DFT results

- reaction 7 Al(CH3CH(CH2)CH3)3(g) + Ti(CH3)2Cp2(g) → Al3Ti(s) + 2 Al(CH3CH(CH2)CH3)2(CH3)(g) + 2 AlCp(g) + 17 CH3C(CH2)CH3(g) + 17/2 H2(g): ωB97M(2) with measured sublimation enthalpies and rev-vdW-DF2's formation energy of the solid (remark: the same calculation in ωB97M-V missed its lab check) reaction enthalpy at 298 K 13.01 eV
- amorphous Al2O3 film surface with an areal OH density of 7.2/nm², reaction [C6H6N]* + WF6 → F* + [C6H6N]WF5 at a full inhibitor layer of aniline (bound by aniline + OH* → C6H6N* + H2O; 4.5 per nm²), less one molecule per cell,, 1.11 nm² cell, gas at 10 Pa: transition-state theory on optB88-vdW//r²SCAN+rVV10 (remark: not checked against measurements; from a constrained structure, not a true saddle; one patch of a glass that a learned potential made; the slab has a lower form; with estimated vibrations) Arrhenius activation energy of the reaction from the adsorbed state (400 °C) 1.40 eV, log10 of the rate constant of the reaction from the adsorbed state in s⁻¹ (400 °C) 2.8, log10 of the reaction probability per collision (400 °C) -9.6
- amorphous MoO3 with 4.1 OH per nm² (a model of molybdenum's native oxide), tricarbonyl(trimethylenemethane)ruthenium adsorbed on a full inhibitor layer of 3-hexyne (bound by hexyne + H* → C6H11*; 2.7 per nm²), 1.46 nm² cell: transition-state theory on optB88-vdW//r²SCAN+rVV10 (remark: not checked against measurements; one patch of a glass that a learned potential made; with estimated vibrations) log10 of the rate constant of molecular desorption in s⁻¹ (150 °C) 10.5, log10 of the rate constant of molecular desorption in s⁻¹ (250 °C) 11.8, log10 of the rate constant of molecular desorption in s⁻¹ (350 °C) 12.7
- (101)-oriented alpha-cristobalite SiO2 with 4.9 Q3 Si-OH surface sites per nm², band of the Si-O stretch of OH bonded to Hf and Si (mixed with the motion of the slab's own bonds; one mode per cell) at the reacting site before the step O-HfCl3* + H2S → O-HfCl2(SH)* + HCl (earlier: HfCl4 binds at O-H and loses Cl as HCl), 1.6 nm² cell: GGA-PBEsol mean length of the stretching bonds 1.685 Å
- a free-standing (110) film of 7 cation layers cut from tetragonal (P42/nmc) HfO2, indexed on a 3.6 × 3.6 × 5.2 Å cell, bare, held to its symmetry: one-shot HSE06 on r²SCAN+rVV10 orbitals and geometries (remark: not checked against measurements; keeps its phase only while its symmetry is held; the k-mesh can miss a band edge) ionisation energy (mean of both faces) 8.30 eV, electron affinity (mean of both faces) 3.07 eV, calculated band gap (counting any surface states) 5.22 eV
- clean (0001) surface of ruthenium, HfI4 adsorbed on a full inhibitor layer of acetic acid (bound by AcOH → C2H3O2* + ½ H2; 7.6 per nm²), less one molecule per cell,, 1.57 nm² cell: optB88-vdW//r²SCAN+rVV10 (remark: not checked against measurements) molecular adsorption energy (negative if bound) -0.59 eV
- Al(C2H5)3Cl* + RuCl3* -> Al(C2H5)2Cl* + Ru(C2H5)Cl3* on Al-terminated RuAl (100): harmonic transition-state theory on RPBE//rev-vdW-DF2 (remark: close to its periodic image, so may depend on the cell's size; the barrier may be far too high, as the path may not begin at the reactant's lowest pose; only an estimate, as no saddle converged) log10 of the backward rate constant in s⁻¹ (300 °C, per site at unit coverages) -6.9
- a-InGaZnO4 cooled at a rate of 270 × 10¹² K/s, Zn atom (with a share of the trapped electrons; neighbours O at 1.91 and 1.93 Å; nearest metal In at 2.61 Å; 1.48 Å from the defect) at an O vacancy holding one H (charge -1; as H on metal; the missing O was bonded to 2 In and 1 Ga; nearest metals Zn at 1.5 Å, In at 1.9 Å, Zn at 2.1 Å, Zn at 2.6 Å and Ga at 3.0 Å): HSE06 ΔSCF on r²SCAN geometries (remark: not checked against measurements; a learned potential made the glass; metals trap two of the electrons, and in HSE06 such forms are almost never as stable as charge +1; includes a lasting rearrangement of the glass; without the cell's charged background, about 0.2 eV higher per unit of positive charge) core-level Zn 2p binding-energy shift (relative to its element's mean in the defect-free film) 0.41 eV
- diamond-cubic germanium, platinum substitutional, net spin 1 μB at charge -1 and 0 μB at charge -2: HSE (remark: the spin is unsure) mass-weighted displacement ΔQ between the charge states (-1/-2) 3.71 amu^½ Å, largest displacement of an atom between the charge states (-1/-2) 0.16 Å
- amorphous Si3N4 with 4.3×10¹⁴ cm⁻² NH2 and 4.3×10¹⁴ cm⁻² NH, PH3 adsorbed, 1.16 nm² cell: transition-state theory on r²SCAN+rVV10 (remark: not checked against measurements; one patch of a glass that a learned potential made; the slab has a lower form) Arrhenius activation energy of molecular desorption (250 °C) 0.22 eV, log10 of the prefactor of molecular desorption in s⁻¹ (250 °C) 14.9, log10 of the rate constant of molecular desorption in s⁻¹ (150 °C) 12.2, log10 of the rate constant of molecular desorption in s⁻¹ (250 °C) 12.8, log10 of the rate constant of molecular desorption in s⁻¹ (350 °C) 13.1
- gas-phase dissociation Al(NEtMe)3⁻ → Al(NEtMe)2⁻ + NEtMe: ωB97M-V//ωB97X-D3(BJ) (remark: not checked against measurements; the ion is at best metastable) dissociation energy at 0 K 2.41 eV
- reaction RhCp(CO)* → Rh(CO)* + (Cp)* on Rh(111): harmonic transition-state theory on r²SCAN+rVV10//rev-vdW-DF2 (remark: the same calculation in rev-vdW-DF2 missed its lab check on barriers; DFT didn't follow the whole path; the slab's lower magnetic state isn't used) log10 of the forward rate constant in s⁻¹ (200 °C) 4.4, log10 of the forward rate constant in s⁻¹ (300 °C) 6.0, log10 of the forward rate constant in s⁻¹ (400 °C) 7.1, log10 of the backward rate constant in s⁻¹ (300 °C, per site at unit coverages) 5.6
- ruthenium monosilicide in Pm-3m, cubic, unsupported 0.62-nm-thick nanosheet with (110) faces, made, 3 atomic layers, 300 K, current along [001]: PBEsol + non-self-consistent spin-orbit coupling on rescaled r²SCAN geometries (remark: not checked against measurements) ballistic conductance per width (Fermi level shifted by -0.2 eV) 7.91 G₀/nm, ballistic conductance per width (Fermi level shifted by -0.1 eV) 7.88 G₀/nm, ballistic conductance per width (Fermi level shifted by +0.1 eV) 7.95 G₀/nm, ballistic conductance per width (Fermi level shifted by +0.2 eV) 7.57 G₀/nm
- MoAl5 in R-3c, rhombohedral, chlorine displaced off-center from the molybdenum lattice site: GGA-PBEsol (remark: not checked against measurements) formation energy relative to that of Cl's most stable site (extreme Al-rich limit, where a native defect costs no energy) 0.00 eV, formation energy relative to that of Cl's most stable site (extreme Mo-rich limit, where a native defect costs no energy) 2.09 eV, formation energy relative to that of Cl's most stable site (chemical potentials midway between their two extremes) 0.55 eV
- Hf-substituted wurtzite Al0.67Sc0.33N (cation-site fraction 12.5%) with compensating cation vacancies (cation-site fraction 4.17%), stress-free, one quasi-random Al24Sc16Hf6N48 cell: HSE longitudinal sound speed along c at open circuit 7.22 km/s
- gas-phase dissociative electron attachment e⁻ + SnH3(NMe2) → SnH3 + NMe2⁻: ωB97M-V//ωB97X-D3(BJ) (remark: not checked against measurements) thermochemical threshold energy at 0 K 2.05 eV